## AuRb3S2 (space group R-3c, #167)
r2SCAN+rVV10 results
volume: 34.7 Å³/atom

## Ca5Ba4 (space group I4/mmm, #139)
r2SCAN results
states at the Fermi level: 1.21 per eV per atom

## Au2Fe (space group C2/m, #12)
r2SCAN results
sizes of spin moments (with spin-orbit coupling, Fe): 3.14 μB

## AlCsBr4 (space group Pnma, #62)
r2SCAN + SOC results
valence spin splitting: 0.00 meV
valence spin splitting coefficient α: 0.00 eV Å
conduction spin splitting: 0.00 meV
conduction spin splitting coefficient α: 0.00 eV Å

## Ca3SiN3F (space group C2/c, #15)
r2SCAN + SOC results
valence spin splitting: 0.00 meV
valence spin splitting coefficient α: 0.00 eV Å
conduction spin splitting: 0.00 meV
conduction spin splitting coefficient α: 0.00 eV Å

## Ga4AuPd3Ba2 (space group P-4m2, #115)
r2SCAN results
unscreened plasma energy of free electrons: 4.22 eV
least unscreened plasma energy over polarisations: 2.93 eV
lowest plasmon: 11.10 eV
plasmonic quality −ε1/ε2 at 633 nm: 0.91
sunlight absorbed by an opaque piece: 31 %
daylight through a 10 nm film: 35 %

## PtCsO2 (space group Cmcm, #63)
r2SCAN+rVV10 results
electron density of states mass: 22 m_e
effective density of conduction states at 300 K: 2.6e+21 per cm³
distance to the next conduction band of its spin: 0.00 eV
hole mass: 1.7 m_e
hole density of states mass: 12 m_e
effective density of valence states at 300 K: 1.1e+21 per cm³

## C13H16N2O2S (space group P-1, #2)
r2SCAN+rVV10 results
electron density of states mass: 4.3 m_e
effective density of conduction states at 300 K: 2.2e+20 per cm³
distance to the next conduction band: 0.28 eV
hole mass: 17 m_e
hole density of states mass: 13 m_e
effective density of valence states at 300 K: 1.1e+21 per cm³